Simulation summary

compound  system  theory  remark  result
Si0.5Ge0.5(100)-(2×1):H surface (initially one H per dimer atom) with HF added at a coverage of 1.6 nm⁻²  recoil ejection of SiF2 from the surface, kick along the outward normal to the group SiF2 as a whole, which has 1 Si-Si and 1 Si-Ge bonds to the surface and whose Si lies 1.45 Å below the highest atom, 1.22 nm² cell at 0 K, one trajectory after a recoil of 4.909 eV  r²SCAN molecular dynamics  -  attractive force drawing SiF2 back to the surface after 464.8 fs 0.04 eV/Å
α-quartz SiO2(0001) with 9.7 geminal silanols per nm², then modified (OH replaced by F: 6.3 per nm²)  recoil ejection of SiF2 from the surface, kick along the outward normal to the group SiF2 as a whole, which has 2 Si-O bonds to the surface and whose Si lies 1.28 Å below the highest atom, 1.44 nm² cell at 0 K, one trajectory after a recoil of 17.77 eV  r²SCAN molecular dynamics  may be off, as the trajectory didn't conserve energy well  attractive force drawing SiF2 back to the surface after 278.23 fs 0.60 eV/Å; attractive force drawing SiF2 back to the surface after 344.23 fs 0.76 eV/Å